Relaxed structures from a DFT study of interstitial Al at the perfect 60° dislocation in Si (Fd-3m)

They can include metastable forms and reference structures, such as a clean host or a free molecule. Learned potentials proposed many of the starting structures, and made any amorphous part.

The defect in the dipole's cell (AlSi576, net moment 1 μB), relaxed in r2SCAN:
577
Lattice="18.2425 -18.9558 -1.0481 21.6862 18.9558 0.6063 0 0 15.3992" pbc="T T T"
Si 23.819 -0.404 -0.177
Si 25.957 0.443 -0.204
Si 17.623 -2.762 -0.058
Si 19.837 -16.198 0.012
Si 22.116 -15.397 0.024
Si 15.474 -3.598 0.009
Si 22.104 -3.561 -0.03
Si 24.312 -2.74 -0.009
Si 15.5 -15.433 0.067
Si 15.648 -13.082 0.135
Si 22.281 -13.03 0.073
Si 24.552 -12.268 0.114
Si 17.852 -12.248 0.09
Si 17.894 -9.889 0.108
Si 24.597 -9.875 0.111
Si 20.105 -9.084 0.084
Si 13.499 -6.832 0.147
Si 20.049 -6.722 0.053
Si 26.844 -6.652 0.126
Si 15.64 -5.95 0.089
Si 22.26 -5.926 0.052
Si 29.1 -3.311 0.143
Si 11.295 -3.176 0.145
Si 13.544 -9.15 0.176
Si 26.852 -9.077 0.17
Si 29.096 -5.765 0.189
Si 11.344 -9.879 0.343
Si 10.888 -0.928 0.333
Si 31.539 -2.636 0.354
Si 9.125 -6.138 0.484
Si 38.822 -0.434 0.517
Si 32.242 -0.327 0.459
Si 34.52 0.394 0.522
Si 6.908 -6.775 0.605
Si 9.139 -3.852 0.59
Si 34.968 2.729 0.728
Si 4.978 -2.742 0.758
Si 30.808 3.845 0.89
Si 33.033 6.77 0.88
Si 5.423 -0.406 0.971
Si 7.7 0.312 1.04
Si 1.157 0.417 0.976
Si 30.817 6.131 0.999
Si 8.398 2.62 1.135
Si 28.594 9.876 1.141
Si 29.054 0.9 1.161
Si 28.654 3.158 1.308
Si 10.841 3.287 1.344
Si 10.842 5.74 1.299
Si 26.424 6.847 1.317
Si 13.088 9.052 1.317
Si 26.39 9.159 1.3
Si 17.678 5.91 1.436
Si 24.293 5.939 1.389
Si 13.094 6.628 1.362
Si 19.889 6.708 1.434
Si 19.835 9.072 1.403
Si 15.343 9.85 1.376
Si 22.045 9.879 1.377
Si 15.393 12.241 1.374
Si 22.089 12.239 1.397
Si 17.663 13.009 1.415
Si 24.294 13.073 1.356
Si 24.444 15.425 1.423
Si 15.625 2.723 1.499
Si 22.304 2.75 1.536
Si 17.834 3.545 1.518
Si 24.453 3.585 1.461
Si 17.836 15.374 1.466
Si 20.115 16.185 1.477
Si 13.975 -0.458 1.681
Si 20.521 -0.417 1.723
Si 27.18 -0.302 1.736
Si 16.114 0.387 1.671
Si 22.69 0.405 1.726
Si 18.77 -15.395 1.947
Si 18.753 -3.57 1.883
Si 25.542 -3.502 1.947
Si 14.375 -2.808 1.93
Si 20.936 -2.762 1.871
Si 16.539 -16.24 1.969
Si 18.939 -13.036 2.004
Si 21.175 -12.234 1.999
Si 21.223 -9.868 2.008
Si 16.799 -9.097 2.038
Si 23.46 -9.08 2.025
Si 16.737 -6.745 2.014
Si 23.42 -6.701 1.988
Si 18.921 -5.929 1.97
Si 25.654 -5.886 2.026
Si 12.361 -3.905 2.05
Si 27.783 -2.614 1.997
Si 14.587 -12.263 2.068
Si 14.616 -9.926 2.097
Si 27.975 -9.925 2.113
Si 30.23 -6.629 2.136
Si 12.435 -6.187 2.125
Si 32.518 -5.894 2.243
Si 10.239 -9.158 2.306
Si 32.646 -3.511 2.276
Si 34.988 -2.77 2.345
Si 31.181 0.704 2.283
Si 10.229 -6.858 2.368
Si 35.536 -0.446 2.426
Si 37.79 0.379 2.451
Si 5.86 -5.96 2.556
Si 8.118 -2.95 2.551
Si 5.929 -3.632 2.651
Si 31.77 2.934 2.75
Si 33.975 3.61 2.668
Si 10.84 -0.898 2.779
Si 34.067 5.942 2.774
Si 2.184 -0.393 2.908
Si 4.471 0.411 2.943
Si 8.561 -0.667 2.961
Si 4.957 2.746 2.998
Si 29.719 6.838 2.971
Si 29.699 9.14 3.035
Si 7.301 3.467 3.063
Si 7.422 5.857 3.096
Si 27.537 6.096 3.217
Si 9.71 6.596 3.2
Si 11.962 9.895 3.222
Si 25.311 9.931 3.235
Si 12.149 2.622 3.325
Si 27.616 3.786 3.29
Si 14.286 5.872 3.308
Si 16.52 6.687 3.348
Si 23.193 6.73 3.317
Si 16.481 9.066 3.312
Si 23.136 9.084 3.295
Si 18.718 9.855 3.329
Si 18.768 12.223 3.34
Si 25.34 12.26 3.266
Si 21.006 13.028 3.334
Si 25.556 2.797 3.397
Si 14.396 3.49 3.387
Si 21.011 5.915 3.366
Si 21.18 15.389 3.395
Si 23.42 16.228 3.376
Si 12.685 0.303 3.506
Si 18.999 2.746 3.465
Si 21.182 3.556 3.45
Si 17.229 -0.423 3.639
Si 19.395 0.401 3.634
Si 26.033 0.471 3.626
Si 23.881 -0.4 3.668
Si 22.104 -3.559 3.818
Si 17.636 -2.766 3.8
Si 24.317 -2.743 3.838
Si 19.829 -16.194 3.863
Si 15.485 -15.433 3.902
Si 22.108 -15.389 3.874
Si 22.277 -13.025 3.922
Si 17.849 -12.25 3.937
Si 20.104 -9.084 3.932
Si 20.049 -6.721 3.899
Si 15.643 -5.954 3.945
Si 22.261 -5.925 3.899
Si 15.489 -3.6 3.855
Si 11.216 -2.999 3.859
Si 15.641 -13.08 3.973
Si 24.549 -12.264 3.961
Si 17.892 -9.891 3.957
Si 24.595 -9.873 3.959
Si 26.85 -9.078 4.018
Si 26.84 -6.654 3.972
Si 29.091 -5.77 4.03
Si 29.087 -3.32 3.973
Si 13.551 -9.178 4.055
Si 13.514 -6.868 4.052
Si 11.345 -9.895 4.198
Si 31.515 -2.661 4.182
Si 32.142 -0.345 4.176
Si 9.134 -6.097 4.322
Si 34.453 0.396 4.312
Si 6.919 -6.756 4.449
Si 9.13 -3.797 4.415
Si 38.794 -0.432 4.379
Si 5.005 -2.743 4.624
Si 34.947 2.724 4.554
Si 30.827 3.818 4.743
Si 33.032 6.755 4.733
Si 1.121 0.426 4.826
Si 5.53 -0.419 4.862
Si 30.817 6.11 4.858
Si 7.874 0.291 4.978
Si 8.433 2.627 4.996
Si 28.602 9.889 4.989
Si 26.4 9.156 5.14
Si 28.703 3.1 5.215
Si 10.856 3.296 5.203
Si 10.848 5.745 5.153
Si 24.301 5.945 5.238
Si 13.097 6.631 5.213
Si 26.439 6.838 5.15
Si 13.088 9.055 5.168
Si 15.341 9.855 5.229
Si 22.045 9.877 5.228
Si 15.388 12.247 5.228
Si 22.092 12.238 5.249
Si 24.299 13.071 5.21
Si 15.613 2.722 5.345
Si 24.459 3.592 5.316
Si 17.674 5.904 5.286
Si 19.886 6.704 5.285
Si 19.834 9.068 5.254
Si 17.658 13.012 5.267
Si 17.824 15.377 5.318
Si 24.462 15.425 5.283
Si 20.102 16.185 5.328
Si 22.314 2.75 5.389
Si 17.829 3.537 5.368
Si 13.841 -0.505 5.5
Si 16.008 0.374 5.501
Si 20.569 -0.412 5.574
Si 27.179 -0.366 5.584
Si 22.742 0.41 5.575
Si 18.763 -3.571 5.738
Si 20.947 -2.761 5.725
Si 16.518 -16.237 5.815
Si 18.758 -15.398 5.797
Si 23.415 -6.707 5.839
Si 18.931 -5.929 5.822
Si 12.288 -3.739 5.813
Si 25.533 -3.517 5.798
Si 14.375 -2.813 5.767
Si 27.782 -2.66 5.845
Si 29.081 0.898 5.811
Si 18.932 -13.039 5.854
Si 14.599 -12.281 5.923
Si 21.171 -12.237 5.85
Si 21.219 -9.87 5.859
Si 16.803 -9.097 5.89
Si 23.458 -9.085 5.876
Si 16.747 -6.742 5.865
Si 12.385 -6.065 5.941
Si 25.649 -5.898 5.876
Si 14.631 -9.954 5.957
Si 27.975 -9.92 5.963
Si 30.227 -6.622 5.984
Si 10.242 -9.148 6.149
Si 32.511 -5.878 6.095
Si 32.632 -3.486 6.128
Si 31.362 0.651 6.134
Si 10.219 -6.844 6.209
Si 34.972 -2.76 6.197
Si 35.44 -0.425 6.269
Si 37.734 0.386 6.303
Si 5.877 -5.953 6.409
Si 8.18 -2.948 6.424
Si 5.974 -3.622 6.515
Si 34.007 3.611 6.522
Si 31.812 2.927 6.604
Si 34.075 5.942 6.627
Si 2.164 -0.39 6.73
Si 4.431 0.423 6.748
Si 4.955 2.752 6.838
Si 29.716 6.841 6.82
Si 8.764 -0.724 6.918
Si 7.3 3.482 6.902
Si 7.421 5.868 6.94
Si 29.702 9.145 6.882
Si 9.709 6.604 7.049
Si 27.609 3.821 7.15
Si 27.526 6.125 7.08
Si 23.141 9.085 7.145
Si 11.962 9.9 7.072
Si 25.321 9.922 7.082
Si 25.355 12.258 7.114
Si 12.151 2.591 7.183
Si 25.568 2.792 7.245
Si 14.393 3.48 7.24
Si 14.282 5.865 7.16
Si 21.015 5.913 7.214
Si 16.516 6.682 7.197
Si 23.198 6.73 7.167
Si 16.478 9.062 7.16
Si 18.714 9.853 7.177
Si 18.764 12.22 7.187
Si 21.001 13.025 7.181
Si 21.172 15.385 7.239
Si 23.405 16.23 7.215
Si 18.999 2.745 7.313
Si 21.185 3.553 7.301
Si 17.217 -0.422 7.448
Si 12.75 0.277 7.429
Si 19.393 0.397 7.457
Si 26.044 0.461 7.481
Si 17.624 -2.764 7.642
Si 23.885 -0.398 7.551
Si 19.832 -16.198 7.709
Si 22.113 -15.396 7.723
Si 15.474 -3.6 7.709
Si 22.111 -3.556 7.672
Si 24.325 -2.741 7.695
Si 15.492 -15.432 7.763
Si 15.644 -13.081 7.835
Si 22.279 -13.03 7.772
Si 24.55 -12.269 7.814
Si 17.85 -12.247 7.789
Si 17.895 -9.888 7.808
Si 24.595 -9.876 7.811
Si 20.106 -9.082 7.784
Si 13.497 -6.838 7.847
Si 20.052 -6.719 7.753
Si 26.838 -6.656 7.825
Si 15.639 -5.953 7.789
Si 22.265 -5.922 7.752
Si 29.083 -3.325 7.836
Si 11.294 -3.178 7.845
Si 13.54 -9.157 7.876
Si 26.849 -9.08 7.87
Si 29.088 -5.778 7.886
Si 11.34 -9.892 8.044
Si 10.888 -0.93 8.032
Si 31.502 -2.652 8.052
Si 32.105 -0.323 8.143
Si 9.125 -6.14 8.183
Si 38.799 -0.43 8.212
Si 34.438 0.419 8.222
Al 29.24 0.799 8.212
Si 6.909 -6.778 8.305
Si 9.139 -3.854 8.289
Si 34.954 2.738 8.425
Si 4.979 -2.741 8.456
Si 30.84 3.805 8.6
Si 33.03 6.754 8.583
Si 5.427 -0.406 8.669
Si 7.703 0.312 8.739
Si 1.142 0.419 8.673
Si 30.813 6.105 8.703
Si 8.399 2.62 8.834
Si 28.596 9.871 8.841
Si 10.841 3.288 9.043
Si 10.841 5.741 8.998
Si 26.432 6.833 9.021
Si 13.086 9.055 9.016
Si 26.394 9.149 8.998
Si 24.294 13.074 9.049
Si 28.7 3.124 9.105
Si 17.677 5.909 9.133
Si 24.298 5.935 9.089
Si 13.093 6.63 9.061
Si 19.888 6.707 9.131
Si 19.834 9.07 9.101
Si 15.34 9.855 9.075
Si 22.045 9.878 9.075
Si 15.387 12.248 9.073
Si 22.089 12.238 9.095
Si 17.658 13.014 9.113
Si 24.445 15.425 9.118
Si 15.623 2.723 9.196
Si 22.314 2.748 9.243
Si 17.832 3.544 9.215
Si 24.466 3.58 9.17
Si 17.826 15.38 9.162
Si 20.107 16.187 9.175
Si 13.973 -0.459 9.377
Si 20.539 -0.415 9.423
Si 16.113 0.386 9.365
Si 22.716 0.406 9.437
Si 27.256 -0.32 9.5
Si 18.765 -15.396 9.644
Si 18.755 -3.568 9.583
Si 14.374 -2.809 9.629
Si 20.941 -2.762 9.573
Si 16.531 -16.241 9.666
Si 18.937 -13.036 9.703
Si 21.174 -12.233 9.698
Si 21.224 -9.866 9.708
Si 16.8 -9.096 9.739
Si 23.462 -9.078 9.725
Si 16.738 -6.743 9.714
Si 23.423 -6.698 9.69
Si 18.923 -5.928 9.67
Si 25.659 -5.884 9.73
Si 12.361 -3.907 9.749
Si 25.546 -3.498 9.656
Si 27.806 -2.642 9.72
Si 14.59 -12.26 9.771
Si 14.617 -9.924 9.798
Si 27.975 -9.924 9.814
Si 30.228 -6.627 9.838
Si 12.435 -6.189 9.824
Si 32.514 -5.886 9.942
Si 10.24 -9.161 10.006
Si 32.637 -3.499 9.98
Si 34.979 -2.766 10.043
Si 10.229 -6.861 10.068
Si 35.485 -0.435 10.122
Si 37.758 0.381 10.142
Si 31.237 0.704 10.122
Si 8.118 -2.949 10.249
Si 5.859 -5.958 10.253
Si 5.93 -3.631 10.349
Si 34.005 3.619 10.385
Si 10.841 -0.898 10.476
Si 31.804 2.955 10.491
Si 34.071 5.948 10.483
Si 2.184 -0.392 10.598
Si 4.471 0.412 10.638
Si 28.919 1.109 10.59
Si 8.563 -0.666 10.659
Si 4.956 2.747 10.695
Si 29.718 6.83 10.676
Si 29.701 9.134 10.734
Si 7.3 3.467 10.761
Si 7.423 5.857 10.795
Si 27.53 6.113 10.942
Si 9.71 6.597 10.9
Si 11.962 9.896 10.922
Si 25.306 9.94 10.924
Si 12.148 2.623 11.023
Si 14.285 5.873 11.007
Si 16.519 6.687 11.045
Si 23.192 6.727 11.014
Si 16.48 9.067 11.009
Si 23.135 9.083 10.992
Si 18.717 9.856 11.025
Si 18.767 12.224 11.035
Si 25.338 12.267 10.958
Si 21.005 13.029 11.03
Si 25.574 2.792 11.105
Si 14.395 3.491 11.085
Si 21.177 3.558 11.147
Si 27.63 3.803 11.09
Si 21.008 5.916 11.062
Si 21.179 15.389 11.089
Si 23.42 16.228 11.071
Si 12.686 0.304 11.204
Si 18.994 2.746 11.161
Si 17.222 -0.425 11.331
Si 19.387 0.4 11.323
Si 23.883 -0.397 11.398
Si 26.051 0.46 11.386
Si 22.107 -3.557 11.519
Si 17.634 -2.767 11.498
Si 24.321 -2.741 11.548
Si 19.83 -16.195 11.559
Si 15.497 -15.432 11.608
Si 22.108 -15.389 11.571
Si 22.278 -13.025 11.621
Si 17.853 -12.248 11.638
Si 20.105 -9.083 11.632
Si 20.05 -6.719 11.599
Si 15.64 -5.957 11.644
Si 22.263 -5.923 11.601
Si 15.486 -3.602 11.554
Si 11.216 -2.998 11.558
Si 15.646 -13.077 11.676
Si 24.55 -12.263 11.66
Si 17.894 -9.889 11.656
Si 24.596 -9.872 11.659
Si 26.852 -9.077 11.719
Si 26.843 -6.652 11.676
Si 29.096 -5.771 11.738
Si 29.1 -3.322 11.702
Si 13.546 -9.183 11.756
Si 13.511 -6.872 11.751
Si 11.339 -9.903 11.9
Si 31.529 -2.655 11.903
Si 9.134 -6.094 12.021
Si 32.18 -0.342 11.989
Si 6.919 -6.752 12.145
Si 9.13 -3.795 12.114
Si 38.797 -0.432 12.059
Si 34.48 0.399 12.059
Si 5.005 -2.742 12.322
Si 34.962 2.73 12.277
Si 33.019 6.743 12.441
Si 1.123 0.424 12.513
Si 30.806 3.794 12.476
Si 5.53 -0.418 12.559
Si 30.8 6.091 12.567
Si 7.874 0.292 12.676
Si 8.433 2.627 12.695
Si 28.6 9.894 12.684
Si 26.415 6.881 12.847
Si 26.389 9.188 12.834
Si 10.857 3.296 12.902
Si 10.848 5.745 12.853
Si 24.296 5.943 12.935
Si 13.098 6.632 12.913
Si 13.088 9.056 12.867
Si 15.342 9.856 12.926
Si 22.045 9.878 12.925
Si 15.389 12.248 12.924
Si 22.091 12.239 12.946
Si 24.299 13.073 12.907
Si 15.61 2.723 13.043
Si 28.718 2.969 12.996
Si 24.455 3.586 13.021
Si 17.673 5.905 12.983
Si 19.885 6.706 12.982
Si 19.834 9.07 12.951
Si 17.659 13.012 12.962
Si 17.828 15.377 13.011
Si 24.461 15.426 12.979
Si 20.105 16.185 13.022
Si 22.304 2.755 13.083
Si 17.825 3.538 13.064
Si 13.839 -0.504 13.198
Si 16.006 0.375 13.198
Si 20.538 -0.416 13.265
Si 22.696 0.412 13.268
Si 18.759 -3.572 13.437
Si 20.941 -2.762 13.423
Si 27.247 -0.329 13.373
Si 16.532 -16.236 13.518
Si 18.768 -15.397 13.498
Si 21.174 -12.236 13.55
Si 23.417 -6.705 13.54
Si 18.93 -5.93 13.521
Si 12.288 -3.737 13.512
Si 25.54 -3.511 13.503
Si 14.376 -2.812 13.466
Si 18.937 -13.038 13.554
Si 14.604 -12.276 13.624
Si 21.221 -9.869 13.558
Si 16.805 -9.095 13.589
Si 23.459 -9.084 13.576
Si 16.746 -6.741 13.565
Si 12.386 -6.062 13.641
Si 25.651 -5.893 13.579
Si 27.788 -2.645 13.566
Si 14.633 -9.95 13.657
Si 27.976 -9.92 13.664
Si 30.232 -6.623 13.69
Si 10.241 -9.142 13.848
Si 32.519 -5.884 13.796
Si 32.65 -3.496 13.838
Si 10.219 -6.839 13.908
Si 34.991 -2.766 13.897
Si 31.383 0.658 13.942
Si 35.509 -0.437 13.976
Si 37.778 0.383 13.999
Si 5.876 -5.951 14.108
Si 8.18 -2.947 14.123
Si 29.095 0.874 14.109
Si 5.973 -3.62 14.214
Si 34.017 3.622 14.237
Si 31.827 2.939 14.333
Si 34.082 5.949 14.332
Si 2.164 -0.391 14.424
Si 4.431 0.423 14.445
Si 4.955 2.751 14.536
Si 29.709 6.857 14.518
Si 8.764 -0.722 14.618
Si 7.3 3.482 14.601
Si 7.421 5.867 14.64
Si 29.701 9.157 14.578
Si 9.709 6.603 14.748
Si 27.584 3.894 14.815
Si 27.506 6.178 14.757
Si 23.138 9.087 14.843
Si 11.963 9.899 14.773
Si 25.315 9.935 14.785
Si 25.352 12.267 14.815
Si 12.152 2.592 14.883
Si 25.569 2.796 14.947
Si 14.394 3.48 14.94
Si 14.283 5.865 14.86
Si 21.011 5.917 14.913
Si 16.517 6.682 14.896
Si 23.195 6.732 14.865
Si 16.479 9.061 14.859
Si 18.716 9.853 14.876
Si 18.766 12.22 14.885
Si 21.002 13.025 14.879
Si 21.173 15.385 14.936
Si 23.407 16.228 14.914
Si 18.994 2.747 15.01
Si 21.177 3.558 14.997
Si 17.209 -0.421 15.148
Si 12.752 0.278 15.13
Si 19.38 0.399 15.155
